amorphous WO3 with 4.1 OH per nm² (a model of tungsten's native oxide), reaction HfCp2Cl2 → Hf(C5H5)2Cl* + Cl* (HfCp2Cl2 = dichlorobis(cyclopentadienyl)hafnium), 1.46 nm² cell, gas at 10 Pa | transition-state theory on optB88-vdW//r2SCAN+rVV10 (remark: r2SCAN+rVV10 missed its lab check on sticking probabilities; a lower path may exist; one patch of a glass that a learned potential made; the product can fall back, so it assumes a further step that takes 1 s; with estimated vibrations) | common logarithm of the net per-site reaction rate in s⁻¹ at 150 °C, competition from other reactions ignored: -1.3 | common logarithm of the net per-site reaction rate in s⁻¹ at 250 °C, competition from other reactions ignored: -4.0 | common logarithm of the net per-site reaction rate in s⁻¹ at 350 °C, competition from other reactions ignored: -5.8 | common logarithm of the net per-site reaction rate in s⁻¹ at 450 °C, competition from other reactions ignored: -7.1
clean Ru(0001), reaction Ru(cymene)(chd) → C16H21Ru* + H* (by C-H scission; Ru(cymene)(chd) = (1,3-cyclohexadiene)(p-cymene)ruthenium) at a full inhibitor layer of butanethiol (bound by BuSH → C4H9S* + ½ H2; 5.7 per nm²), 1.57 nm² slab cell, gas phase at 10 Pa | transition-state theory on r2SCAN+rVV10 (remark: not checked against measurements; from a constrained structure, not a true saddle; the final products' energy is unknown; with estimated vibrations) | common logarithm of the net per-site reaction rate in s⁻¹ at 150 °C, competition from other reactions ignored: -71.6 | common logarithm of the net per-site reaction rate in s⁻¹ at 250 °C, competition from other reactions ignored: -58.4 | common logarithm of the net per-site reaction rate in s⁻¹ at 350 °C, competition from other reactions ignored: -49.5
a-Si3N4 with an areal density of 4.3 per nm² for NH2 and 4.3 per nm² for NH, reaction [C5H9O2]* + MoCl5 → Cl* + [C5H9O2]MoCl4 at a full inhibitor layer of pivalic acid (bound by tBuCOOH + NH2* → C5H9O2* + NH3; 3.4 per nm²), 1.16 nm² slab cell, gas phase at 10 Pa | transition-state theory on optB88-vdW//r2SCAN+rVV10 (remark: not checked against measurements; from a constrained structure, not a true saddle; its edge-sharing tetrahedra may be unusually reactive; one patch of a glass that a learned potential made; the final products' energy is unknown; the slab has a lower form; with estimated vibrations) | common logarithm of the net per-site reaction rate in s⁻¹ at 250 °C, competition from other reactions ignored: -50.8 | common logarithm of the net per-site reaction rate in s⁻¹ at 400 °C, competition from other reactions ignored: -40.0 | common logarithm of the net per-site reaction rate in s⁻¹ at 550 °C, competition from other reactions ignored: -33.0
amorphous TiO2 surface with an OH density of 4.1 nm⁻², reaction Mo(MeCp)(CO)2(NO) → Mo(MeCp)(CO)(NO)* + CO (Mo(MeCp)(CO)2(NO) = dicarbonyl(methylcyclopentadienyl)(nitrosyl)molybdenum), 1.46 nm² slab cell, gas phase at 10 Pa | transition-state theory on optB88-vdW//r2SCAN+rVV10 (remark: r2SCAN+rVV10 missed its lab check on sticking probabilities; one patch of a glass that a learned potential made; with estimated vibrations) | common logarithm of the net per-site reaction rate in s⁻¹ at 150 °C, competition from other reactions ignored: -6.8 | common logarithm of the net per-site reaction rate in s⁻¹ at 250 °C, competition from other reactions ignored: -5.9 | common logarithm of the net per-site reaction rate in s⁻¹ at 350 °C, competition from other reactions ignored: -5.3 | common logarithm of the net per-site reaction rate in s⁻¹ at 450 °C, competition from other reactions ignored: -4.8
clean Mo(110), reaction MoO2Cl2 → MoO2Cl* + Cl*, 1.12 nm² slab cell, gas phase at 10 Pa | transition-state theory on r2SCAN+rVV10 (remark: this method missed its lab check on sticking probabilities; a structure isn't fully relaxed; an upper limit; no saddle was found; other bonds change too; the adsorbed molecule has a nearly broken bond) | common logarithm of the net per-site reaction rate in s⁻¹ at 150 °C, competition from other reactions ignored: 4.3 | common logarithm of the net per-site reaction rate in s⁻¹ at 250 °C, competition from other reactions ignored: 4.2 | common logarithm of the net per-site reaction rate in s⁻¹ at 350 °C, competition from other reactions ignored: 4.2 | common logarithm of the net per-site reaction rate in s⁻¹ at 450 °C, competition from other reactions ignored: 4.1
amorphous SiO2 with 4.1 OH per nm², reaction O-[C3H9Si]* + MoF6 → O-MoF5* + [C3H9Si]F at a full inhibitor layer of (dimethylamino)trimethylsilane (bound by SiMe3(NMe2) + H* → SiC3H9* + C2H7N; 2.8 per nm²), 1.45 nm² cell, gas at 10 Pa | transition-state theory on rev-vdW-DF2//r2SCAN+rVV10 (remark: not checked against measurements; one patch of a glass that a learned potential made; the slab has a lower form; with estimated vibrations) | common logarithm of the net per-site reaction rate in s⁻¹ at 250 °C, competition from other reactions ignored: -16.2 | common logarithm of the net per-site reaction rate in s⁻¹ at 400 °C, competition from other reactions ignored: -12.4 | common logarithm of the net per-site reaction rate in s⁻¹ at 550 °C, competition from other reactions ignored: -9.9
clean W(110), reaction [C2H6N]* + HfCp2Me2 → Me* + [C2H6N]Hf(C5H5)2Me (HfCp2Me2 = bis(cyclopentadienyl)dimethylhafnium) at a full inhibitor layer of bis(dimethylamino)dimethylsilane (bound by SiMe2(NMe2)2 → SiC4H12N* + C2H6N*; 1.3 per nm²), 1.48 nm² slab cell, gas phase at 10 Pa | transition-state theory on r2SCAN+rVV10 (remark: not checked against measurements; with estimated vibrations) | common logarithm of the net per-site reaction rate in s⁻¹ at 150 °C, competition from other reactions ignored: -18.1 | common logarithm of the net per-site reaction rate in s⁻¹ at 250 °C, competition from other reactions ignored: -15.4 | common logarithm of the net per-site reaction rate in s⁻¹ at 350 °C, competition from other reactions ignored: -13.5
clean Pt(111), reaction [C2H3O2]* + MoCl5 → Cl* + [C2H3O2]MoCl4* at a full inhibitor layer of acetic acid (bound by AcOH → C2H3O2* + ½ H2; 7.2 per nm²), less one molecule per cell,, 1.67 nm² slab cell, gas phase at 10 Pa | transition-state theory on optB88-vdW//r2SCAN+rVV10 (remark: not checked against measurements; a product has no bond to the surface, and might desorb; each molecule is taken to wait as the bound ion; the adsorbed precursor is ionized, so this holds only at about one per cell; the product can fall back, so it assumes a further step that takes 1 s; with estimated vibrations) | common logarithm of the net per-site reaction rate in s⁻¹ at 250 °C, competition from other reactions ignored: 0.7 | common logarithm of the net per-site reaction rate in s⁻¹ at 400 °C, competition from other reactions ignored: -2.2 | common logarithm of the net per-site reaction rate in s⁻¹ at 550 °C, competition from other reactions ignored: -4.3
amorphous HfO2 with 6.7 OH per nm², reaction HfCpCl3 → Hf(C5H5)Cl2* + Cl* (HfCpCl3 = trichloro(cyclopentadienyl)hafnium), 1.19 nm² cell, gas at 10 Pa | transition-state theory on HSE06-D3(BJ)//r2SCAN+rVV10 (remark: r2SCAN+rVV10 missed its lab check on sticking probabilities; one patch of a glass that a learned potential made; the product can fall back, so it assumes a further step that takes 1 s) | common logarithm of the net per-site reaction rate in s⁻¹ at 150 °C, competition from other reactions ignored: -2.7 | common logarithm of the net per-site reaction rate in s⁻¹ at 250 °C, competition from other reactions ignored: -2.3 | common logarithm of the net per-site reaction rate in s⁻¹ at 350 °C, competition from other reactions ignored: -2.0 | common logarithm of the net per-site reaction rate in s⁻¹ at 450 °C, competition from other reactions ignored: -1.7
pristine TiN(100), reaction [C4H9S]* + MoOCl4 → Cl* + [C4H9S]MoOCl3 at a full inhibitor layer of butanethiol (bound by BuSH → C4H9S* + ½ H2; 5.6 per nm²), 1.78 nm² slab cell, gas phase at 10 Pa | transition-state theory on optB88-vdW//r2SCAN+rVV10 (remark: not checked against measurements; from a constrained structure, not a true saddle; in the adsorbed product the ligand only bridges to the surface; its electronic state is in doubt; other bonds change too; the adsorbed precursor is ionized, so this holds only at about one per cell; the products lie above the transition state; the reference layer relaxed to a lower form; the top may be a constrained point on the way into the layer; with estimated vibrations) | common logarithm of the net per-site reaction rate in s⁻¹ at 250 °C, competition from other reactions ignored: -11.3 | common logarithm of the net per-site reaction rate in s⁻¹ at 400 °C, competition from other reactions ignored: -9.2 | common logarithm of the net per-site reaction rate in s⁻¹ at 550 °C, competition from other reactions ignored: -7.9
clean Cu(111), reaction HfCp2Me2 → HfC11H13* + CH3* (HfCp2Me2 = bis(cyclopentadienyl)dimethylhafnium), 0.88 nm² slab cell, gas phase at 10 Pa | transition-state theory on r2SCAN+rVV10 (remark: this method missed its lab check on sticking probabilities; crowded by its periodic images; from a constrained structure, not a true saddle; the product can fall back, so it assumes a further step that takes 1 s; with estimated vibrations) | common logarithm of the net per-site reaction rate in s⁻¹ at 150 °C, competition from other reactions ignored: -3.6 | common logarithm of the net per-site reaction rate in s⁻¹ at 250 °C, competition from other reactions ignored: -5.7 | common logarithm of the net per-site reaction rate in s⁻¹ at 350 °C, competition from other reactions ignored: -7.0 | common logarithm of the net per-site reaction rate in s⁻¹ at 450 °C, competition from other reactions ignored: -8.0
amorphous Al2O3 surface with an OH density of 7.2 nm⁻², reaction Ru(tmm)(CO)3 → Ru(tmm)(CO)2* + CO (Ru(tmm)(CO)3 = tricarbonyl(trimethylenemethane)ruthenium) at a full inhibitor layer of ethanol (bound by EtOH + OH* → C2H5O* + H2O; 5.4 per nm²), less one molecule per cell,, 1.11 nm² slab cell, gas phase at 10 Pa | transition-state theory on ωB97M-V//r2SCAN+rVV10 (remark: not checked against measurements; a product has no bond to the surface, and might desorb; no saddle was found; one patch of a glass that a learned potential made; the products lie above the transition state; the slab has a lower form; with estimated vibrations) | common logarithm of the net per-site reaction rate in s⁻¹ at 150 °C, competition from other reactions ignored: -17.3 | common logarithm of the net per-site reaction rate in s⁻¹ at 250 °C, competition from other reactions ignored: -13.9 | common logarithm of the net per-site reaction rate in s⁻¹ at 350 °C, competition from other reactions ignored: -11.5
wurtzite-type CoO(0001) surface with a bridging OH coverage of 5.7 nm⁻² (model of the native oxide of Co), reaction [C2H3O2]* + HfCl4 → Cl* + [C2H3O2]HfCl3* at a full inhibitor layer of acetic acid (bound by AcOH + OH* → C2H3O2* + H2O; 5.7 per nm²), less one molecule per cell,, 1.40 nm² slab cell, gas phase at 10 Pa | transition-state theory on HSE06-D3(BJ)//r2SCAN+rVV10 (remark: not checked against measurements; from a constrained structure, not a true saddle; other bonds change too; the constraint may raise the top; the product can fall back, so it assumes a further step that takes 1 s; with estimated vibrations) | common logarithm of the net per-site reaction rate in s⁻¹ at 150 °C, competition from other reactions ignored: -7.1 | common logarithm of the net per-site reaction rate in s⁻¹ at 250 °C, competition from other reactions ignored: -3.2 | common logarithm of the net per-site reaction rate in s⁻¹ at 350 °C, competition from other reactions ignored: -1.3
hydroxylated m-ZrO2(-111) slab carrying 4.5 bridging OH per nm², reaction Zr(NMe2)4 → Zr(NMe2)3* + NMe2* (Zr(NMe2)4 = tetrakis(dimethylamido)zirconium) at a full inhibitor layer of (dimethylamino)trimethylsilane (bound by SiMe3(NMe2) + H* → SiC3H9* + C2H7N; 3.0 per nm²), less one molecule per cell,, 1.33 nm² slab cell, gas phase at 10 Pa | transition-state theory on HSE06-D3(BJ)//r2SCAN+rVV10 (remark: not checked against measurements; from a constrained structure, not a true saddle; other bonds change too; the product can fall back, so it assumes a further step that takes 1 s; with estimated vibrations) | common logarithm of the net per-site reaction rate in s⁻¹ at 150 °C, competition from other reactions ignored: -3.4 | common logarithm of the net per-site reaction rate in s⁻¹ at 250 °C, competition from other reactions ignored: -4.9 | common logarithm of the net per-site reaction rate in s⁻¹ at 350 °C, competition from other reactions ignored: -7.4
amorphous MoO3 slab with a surface OH density of 4.1 per nm², modeling the native oxide on molybdenum, reaction Mo(NMe2)4 → Mo(NMe2)3* + NMe2* (with one of the surface's O pulled off it and onto the Mo; Mo(NMe2)4 = tetrakis(dimethylamido)molybdenum), 1.46 nm² slab cell, gas phase at 10 Pa | transition-state theory on optB88-vdW//r2SCAN+rVV10 (remark: r2SCAN+rVV10 missed its lab check on sticking probabilities; from a constrained structure, not a true saddle; its electronic state is in doubt; one patch of a glass that a learned potential made; other bonds change too; with estimated vibrations) | common logarithm of the net per-site reaction rate in s⁻¹ at 150 °C, competition from other reactions ignored: -10.9 | common logarithm of the net per-site reaction rate in s⁻¹ at 250 °C, competition from other reactions ignored: -6.4 | common logarithm of the net per-site reaction rate in s⁻¹ at 350 °C, competition from other reactions ignored: -3.4 | common logarithm of the net per-site reaction rate in s⁻¹ at 450 °C, competition from other reactions ignored: -1.3